Computed values

Calculations on the (010) surface plane of NaAlSe2 (#15) (4.4 Å film) with HSE06 yield a calculated E_g of 3.96 eV.